{"formula": "Sc2Al3AgSe8", "sg": "Imm2", "xc": "DFT-HSE06", "highest Gamma-point phonon wavenumber of the calculated cell [1/cm]": 359.4, "mixing energy relative to Sc5AgSe8 and Al5AgSe8 in the F-43m structure [meV per atom]": 13.09}
{"formula": "Li2CdSnTe3Se", "sg": "Cm", "xc": "DFT-HSE06", "highest Gamma-point phonon wavenumber of the calculated cell [1/cm]": 341.3, "mixing energy relative to Li2CdSnTe4 and Li2CdSnSe4 in the I-42m structure [meV per atom]": 4.654}
{"formula": "Ta2WZn", "sg": "P4/mmm", "xc": "PET-OMat-S (machine-learned potential)", "highest Gamma-point phonon wavenumber of the calculated cell [1/cm]": 211.3}
{"formula": "SrMg2BiSb", "sg": "Cmcm", "xc": "Hartree-Fock", "highest Gamma-point phonon wavenumber of the calculated cell [1/cm]": 304.8}
{"formula": "alpha-LiGaO2", "sg": "R-3m", "xc": "DFT-HSE06", "highest Gamma-point phonon wavenumber of the calculated cell [1/cm]": 600.2}
{"formula": "RbK3Na4S4", "sg": "I4mm", "xc": "DFT-r2SCAN", "highest Gamma-point phonon wavenumber of the calculated cell [1/cm]": 243.9, "mixing energy relative to KNaS and RbNaS in the P4/nmm structure [meV per atom]": 2.727}
{"formula": "GeS2", "sg": "Pna2_1", "xc": "DFT-PBEsol", "highest Gamma-point phonon wavenumber of the calculated cell [1/cm]": 408.0}
{"formula": "RbMgAsBr3Cl3", "sg": "P1", "xc": "DFT-HSE06", "highest Gamma-point phonon wavenumber of the calculated cell [1/cm]": 300.8, "mixing energy relative to RbMgAsCl6 and RbMgAsBr6 in the P312 structure [meV per atom]": 0.051}
{"formula": "SbAsSSe2", "sg": "C2/m", "xc": "r²SCAN+D3(BJ)", "highest Gamma-point phonon wavenumber of the calculated cell [1/cm]": 252.2}
{"formula": "Ba3Sr2CaSi2Cl4", "sg": "C2", "xc": "DFT-r2SCAN", "highest Gamma-point phonon wavenumber of the calculated cell [1/cm]": 253.2, "mixing energy relative to Ba2SrSiCl2 and SrCa2SiCl2 in the Immm structure [meV per atom]": 4.890}
{"formula": "CaThI4Br2", "sg": "C2", "xc": "r²SCAN+D3(BJ)", "highest Gamma-point phonon wavenumber of the calculated cell [1/cm]": 208.2, "mixing energy relative to CaThI6 and CaThBr6 in the C2/m structure [meV per atom]": 9.182}
{"formula": "MgCdHgTe3", "sg": "Imm2", "xc": "DFT-PBEsol", "highest Gamma-point phonon wavenumber of the calculated cell [1/cm]": 257.4}
{"formula": "AgBiO2", "sg": "R-3m", "xc": "DFT-HSE06", "highest Gamma-point phonon wavenumber of the calculated cell [1/cm]": 553.3}
{"formula": "CaZrGe2O7", "sg": "C2", "xc": "rigid-ion Morse (force field)", "highest Gamma-point phonon wavenumber of the calculated cell [1/cm]": 975.9}
{"formula": "cubic BaPbO3", "sg": "Pm-3m", "xc": "DFT (LDA)", "highest Gamma-point phonon wavenumber of the calculated cell [1/cm]": 683.7}
{"formula": "GeCl2", "sg": "Pnma", "xc": "rVV10", "remark": "doubtful: it relaxed to a cell whose proportions differ from the given one's by over 8%", "highest Gamma-point phonon wavenumber of the calculated cell [1/cm]": 420.4}
{"formula": "TeO2", "sg": "Pmc2_1", "xc": "HSE06+D3(BJ)", "highest Gamma-point phonon wavenumber of the calculated cell [1/cm]": 825.8}
{"formula": "CuCrO2", "sg": "Cmcm", "case": "-3% uniaxial strain along [100]", "xc": "PET-OMat-S (machine-learned potential)", "highest Gamma-point phonon wavenumber of the calculated cell [1/cm]": 716.5}
{"formula": "TaIrCoAl", "sg": "R3m", "case": "-2% biaxial strain in the (110) plane", "xc": "MACE-MPA-0 (machine-learned potential)", "highest Gamma-point phonon wavenumber of the calculated cell [1/cm]": 315.4, "E_strain [meV per atom]": 12.87, "mean in-plane normal stress in the tension-positive convention [GPa]": -7.663}
{"formula": "Li2MgCdBiSb", "sg": "Pmm2", "xc": "DFT (LDA)", "highest Gamma-point phonon wavenumber of the calculated cell [1/cm]": 316.2, "mixing energy relative to Li2MgCdBi2 and Li2MgCdSb2 in the P-4m2 structure [meV per atom]": 2.710}
{"formula": "SrMg", "sg": "Pmma", "xc": "PET-OMAD-S (machine-learned potential)", "highest Gamma-point phonon wavenumber of the calculated cell [1/cm]": 168.8}
{"formula": "PdAu", "sg": "R-3m", "xc": "EAM (force field)", "highest Gamma-point phonon wavenumber of the calculated cell [1/cm]": 175.6}
{"formula": "SbP3", "sg": "R3", "xc": "DFT-r2SCAN", "highest Gamma-point phonon wavenumber of the calculated cell [1/cm]": 408.7}
{"formula": "CsRbSnBrCl3I2", "sg": "C2", "xc": "DFT-HSE06", "highest Gamma-point phonon wavenumber of the calculated cell [1/cm]": 280.9}
{"formula": "KRb2Nb3O9", "sg": "P3m1", "xc": "DFT-r2SCAN", "highest Gamma-point phonon wavenumber of the calculated cell [1/cm]": 864.0, "mixing energy relative to KNbO3 and RbNbO3 in the R3m structure [meV per atom]": 2.388}
{"formula": "AgAuC2N2S2", "sg": "Pmn2_1", "xc": "DFT-HSE06", "highest Gamma-point phonon wavenumber of the calculated cell [1/cm]": 2260}
{"formula": "La3YPd4O10", "sg": "Pm", "xc": "DFT-r2SCAN", "highest Gamma-point phonon wavenumber of the calculated cell [1/cm]": 584.4, "mixing energy relative to La2Pd2O5 and Y2Pd2O5 in the P42/m structure [meV per atom]": 5.889}
{"formula": "BaAuAgSnGe", "sg": "C2", "xc": "PET-OMat-S (machine-learned potential)", "highest Gamma-point phonon wavenumber of the calculated cell [1/cm]": 164.2}
{"formula": "ordered Ge0.5Sn0.5Se", "sg": "C2/m", "xc": "DFT-PBEsol", "remark": "doubtful: differences from other cells or methods may come from unequal k-meshes, smearings or other settings", "highest Gamma-point phonon wavenumber of the calculated cell [1/cm]": 155.3}
{"formula": "Lu2O2HF", "sg": "R3m", "xc": "SevenNet-l3i5 (machine-learned potential)", "highest Gamma-point phonon wavenumber of the calculated cell [1/cm]": 1069, "mixing energy relative to LuOH and LuOF in the R-3m structure [meV per atom]": 50.78}
{"formula": "ordered Ba0.25Sr0.75O2", "sg": "Immm", "xc": "MACE-MPA-0+D3(BJ) (machine-learned potential)", "highest Gamma-point phonon wavenumber of the calculated cell [1/cm]": 899.5}
{"formula": "ordered Mg0.5Cd0.5S", "sg": "P-4m2", "xc": "DFT-r2SCAN", "highest Gamma-point phonon wavenumber of the calculated cell [1/cm]": 339.4, "mixing energy relative to MgS and CdS in the F-43m structure [meV per atom]": 0.357}